Calculated properties

WC run on trigonal ordered Sc0.25Ga0.25Al0.5N (P3m1) finished: theoretical direct gap Eg,dir = 3.080 eV
HISS+SOC run on SrCaTe6 (P-4) finished: theoretical direct gap Eg,dir = 1.534 eV
DFT-HSE06 run on WOCl4 (I4), +1% biaxial strain in the (001) plane finished: theoretical direct gap Eg,dir = 2.663 eV
PBE0 run on Cd2Hg5Te7 (R3m) finished: theoretical direct gap Eg,dir = 0.699 eV
v2-sregTM run on scheelite zirconium germanate, +4.5% equibiaxial strain in (001), other strain components zero finished: theoretical direct gap Eg,dir = 3.587 eV
r2SCAN0+SOC run on rhombohedral ordered Ca2AsBr0.5I0.5 (R-3m), constrained to the Sr4As2BrI lattice finished: theoretical direct gap Eg,dir = 3.152 eV
GW (G0W0 from HSE06) run on monoclinic C2HgN2S2 (P21/c), constrained to the C2HgN2Se2 lattice finished: theoretical direct gap Eg,dir = 5.378 eV
DFT-HSE06 run on monoclinic CdGaInSe2Te2 (C2), at 1 gigapascals finished: theoretical direct gap Eg,dir = 1.821 eV
DFT-HSE06 run on monoclinic AlC3NSi3 (Pm) finished: theoretical direct gap Eg,dir = 4.324 eV
DFT-HSE06 run on Bi2Te2O7 (C2/m) finished: theoretical direct gap Eg,dir = 4.149 eV, hole conductivity effective mass (directional harmonic mean) = 1.245 m0
LC-ωPBE run on PbBeZn2S4 (P3m1) finished: theoretical direct gap Eg,dir = 6.200 eV
SCAN run on B3 beryllium telluride, +1% uniaxial deformation along [001] finished: theoretical direct gap Eg,dir = 3.969 eV; vs experiment: unstrained BeTe (zinc blende, F-43m): smallest direct gap 4.1 eV (300 K, optical reflection)
AM05 run on hexagonal chromium disilicide finished: theoretical direct gap Eg,dir = 0.520 eV; vs experiment: smallest direct gap 0.67 eV (optical absorption)
DFT-HSE06 run on rhombohedral ordered Sn0.5Ge0.125Si0.375 (R3m) (remark: doubtful) finished: theoretical direct gap Eg,dir = 0.339 eV
optB88-vdW run on monoclinic Bi2O7Si2 (C2/m), at 12 gigapascals finished: theoretical direct gap Eg,dir = 2.874 eV
DSH run on Ba4AsSe2I (P2/m) finished: theoretical direct gap Eg,dir = 1.392 eV